transition-state theory on r2SCAN+rVV10 gives the reaction Ru(tmm)(CO)3 → Ru(tmm)(CO)2* + CO (Ru(tmm)(CO)3 = tricarbonyl(trimethylenemethane)ruthenium) at a full inhibitor layer of 1,2,4-triazole (bound by triazole + OH* → C2H2N3* + H2O; 3.4 per nm²), less one molecule per cell, on amorphous SiO₂ with 4.1 OH/nm² (1.45 nm² supercell, gas pressure 10 Pa) (remark: not checked against measurements; one patch of a glass that a learned potential made; the slab has a lower form; with estimated vibrations) a log10(r_net / s⁻¹) per site at 150 °C, competing reactions neglected of -18.1, a log10(r_net / s⁻¹) per site at 250 °C, competing reactions neglected of -15.0 and a log10(r_net / s⁻¹) per site at 350 °C, competing reactions neglected of -12.8.